First-principles data

When substitutional Y in silicon-I (spin-1/2 center with charge 0 and roughly C1 symmetry) is calculated with DD-PBE0 on HSE06 geometries (remark: sensitive to the k-mesh), the net spin on all the Si atoms is 0.95 electrons and the net spin on all the Y atoms is 0.05 electrons.
When the reaction N-H* + Hf(NEtMe)4 → N-Hf(NEtMe)3* + HNEtMe (first ligand exchange) on β-Si3N4(0001) terminated with 6.0 NH2 and 6.0 NH groups per nm² (periodic surface cell, 1.50 nm²) is calculated with ωB97M-V//r²SCAN+rVV10 (remark: r2SCAN+rVV10 missed its lab check on barriers), the activation barrier (from the adsorbed state) is 0.92 eV, the transition-state energy (relative to the separated reactants) is -0.12 eV and the reverse barrier (from the adsorbed products) is 0.54 eV.
We ran PBE0-D3(BJ) on r²SCAN+rVV10 geometries on one Ar atom in non-crystalline SiOₓ of composition x = 1.75 (Si40O70 cell) (most stable site in a single supercell, center 3.17 Å from the nearest unperturbed host atom, shortest guest–host distance d(Ar–O) = 3.24 Å) (remark: not checked against measurements; the glass is a bond-switching model) and found that its solution energy (from the free gas, negative if bound) is -0.23 eV.
We ran r²SCAN+rVV10 on the reaction H* → H(g) (desorption of a radical) at a surface In atom on otherwise pristine InP(001)-2×4 in the mixed-dimer model (next to an unterminated P atom, 2.77 nm² supercell) (remark: not checked against measurements) and found that its desorption energy is 1.53 eV.
We ran rev-vdW-DF2 on Al(C2H5)Cp adsorbed on Al/Sc-terminated Al3Sc(111) (remark: this method missed its lab check; some starts fell apart, so it may be short-lived) and found that its formation energy (against Al(s), CH4(g) and H2(g)) is 6.03 eV.
When the reaction Si-O + HCl → Si-Cl + H-O of one molecule with one Si-O bond in porous carbon-doped oxide (SiCOH) with a methyl-to-silicon ratio of 2:3 (Si27C18O45H54 supercell) (attack at the Si of one SiO3C1 unit, 1.63 Å bond picked for low saddle-point energy, leaving O shared by 2 Si with a bridging angle of 144°) is calculated with r²SCAN+rVV10 (remark: this method missed its lab check on reaction energies; the glass is a bond-switching model), the reaction energy (from the free gas and the empty glass, negative if favourable) is -0.06 eV.
We ran ωB97M-V//ωB97X-D3(BJ) on the gas-phase dissociative electron attachment e⁻ + AsH2(NMe2) → AsH2 + NMe2⁻ (remark: not checked against measurements) and found that its thermochemical threshold energy at 0 K is 1.78 eV.
We ran r²SCAN (VASP) on PtCu3 intermetallic (Pm-3m, No. 221) (remark: not checked against measurements) and found that its product ρλ of resistivity and mean free path (constant mean free path) is 8.54 ×10⁻¹⁶ Ω m².
When a pair of neutral S and Pd atoms in vacuum (minimum-energy electronic state among those found) is calculated with scalar-relativistic r²SCAN, the energy of the next electron configuration found above the lowest (1.2 Å apart) is 0.54 eV, the energy of the next electron configuration found above the lowest (1.3 Å apart) is 0.78 eV, the energy of the next electron configuration found above the lowest (1.4 Å apart) is 0.90 eV, the energy of the next electron configuration found above the lowest (1.5 Å apart) is 0.92 eV, the energy of the next electron configuration found above the lowest (1.6 Å apart) is 0.88 eV and the energy of the next electron configuration found above the lowest (1.8 Å apart) is 0.72 eV.
We ran r²SCAN with HSE06 band edges on P substituting for O in cubic yttrium oxide (remark: this method missed its lab check on levels) and found that its zero phonon line (hole capture at charge -1) is 3.23 eV, its relaxation energy (hole capture at charge -1) is 0.94 eV, its mean phonon energy (hole capture at charge -1) is 52 meV, its lower bound on the Huang Rhys factor (hole capture at charge -1) is 17.9, its classical barrier to nonradiative capture (hole capture at charge -1) is 1.40 eV and its emission width at 300 K (hole capture at charge -1) is 0.60 eV.
We ran r²SCAN+rVV10 on the reaction O-TaCl4* + H2O → O-TaCl3(OH)* + HCl (co-reactant's ligand exchange; following O-H* + TaCl5 → O-TaCl4* + HCl; the grafted Ta is bonded to one O and one OH of the surface) on hydroxylated α-cristobalite SiO2(101) with 4.9 single silanols per nm² (periodic surface cell, 1.63 nm²) (remark: this method missed its lab check on barriers; a lower path may exist) and found that its activation barrier (from the adsorbed state) is 1.04 eV, its transition-state energy (relative to the separated reactants) is -0.20 eV, its reverse barrier (from the adsorbed products) is 0.17 eV and its overall barrier (largest rise from any state to a later one, desorption included) is 1.31 eV.
When Si-C bond breaking by HF in the water-solvated SiF3-CH3 cluster model of a low-permittivity organosilicate (2 additional explicit H₂O, etchant at 1 mol L⁻¹, associative reaction path) is calculated with ωB97M-V/SMD//B3LYP-D4 (remark: this method missed its lab check; the change with temperature is unreliable), the Gibbs energy barrier at 80 °C (largest rise from the reactants or any minimum reached first) is 152.5 kJ/mol and the log10 of the Eyring rate per bond in s⁻¹ (80 °C, 1 mol/L of etchant) is -9.7.
When the polar dissociation of an isolated NbOCl2 molecule to NbCl2⁺ and O⁻ by electron impact is calculated with CCSD(T)//ωB97X-D3(BJ) (remark: not checked against measurements; some of this molecule's thresholds have a large triples correction), the thermochemical threshold energy at 0 K is 14.19 eV.
We ran optB88-vdW//rev-vdW-DF2 on MoI3 on Mo(110) (remark: the same calculation in rev-vdW-DF2 missed its lab check; a bond is so stretched that an adsorbate may be little more than its pieces; some starts fell apart, so it may be short-lived) and found that its adsorption energy (negative if bound) is -6.96 eV and its formation energy (against Mo(s), HI(g) and H2(g)) is -6.37 eV.
We ran r²SCAN ΔSCF on r²SCAN+rVV10 geometries on a Si atom (bonded to 4 Br, and to O of the surface) of intact adsorbed SiBr4 on amorphous Al2O3 with 7.2 OH per nm² (coverage 0.90 per nm²) (remark: not checked against measurements; one small patch, and a learned potential made the glass; the surface is metastable, as it has a lower form; at best metastable, as a reacted form is lower) and found that its core-level Si 2p3/2 binding-energy shift (relative to Si bonded to 4 Br in gaseous SiBr4) is -1.45 eV, its initial-state part of the Si 2p3/2 shift (relative to Si bonded to 4 Br in gaseous SiBr4) is -0.64 eV and its final-state (screening) part of the Si 2p3/2 shift (relative to Si bonded to 4 Br in gaseous SiBr4) is -0.81 eV.
When W substituting for Al in zinc-blende aluminum arsenide (defect conc. 1E20/cm3, q = +1, 2 unpaired e⁻, excl. free-carrier scattering) is calculated with HSE06 (partly with r²SCAN force constants) + T-matrix and Boltzmann transport (remark: the same calculation in r2SCAN missed its lab check on dopants that give free carriers; the defect's scattering is probably a little low; leaves out scattering by the defect's spin or reorientation), the mean phonon-defect scattering rate from the force-constant change alone (0.5 THz) is 0.0081 ns⁻¹, the mean phonon-defect scattering rate from the force-constant change alone (1 THz) is 0.14 ns⁻¹, the mean phonon-defect scattering rate from the force-constant change alone (1.5 THz) is 0.86 ns⁻¹, the mean phonon-defect scattering rate from the force-constant change alone (2 THz) is 3.2 ns⁻¹, the mean phonon-defect scattering rate from the force-constant change alone (3 THz) is 20 ns⁻¹ and the mean phonon-defect scattering rate from the force-constant change alone (4 THz) is 25 ns⁻¹.